Computed values

[RPBE molecular dynamics] W(100) without adsorbates, one impact of a neutral 15 eV He atom, incident along the normal, on a line that passes 1.45 Å from W at the top and 1.35 Å from W 1.5 Å below the top, slab at 0 K (remark: not checked against measurements; the slab relaxed to another structure in this functional; one trajectory, not a mean): maximum depth d_max of He below the topmost host atom (negative above it) = 5.38 Å, greatest recoil energy of any of the slab's atoms = 1.43 eV